Computed values

With r2SCAN meta-GGA, we obtain for the (210) surface of HfCu4Si2 (space group P42/mnm) a specific surface energy of 1.85 J/m².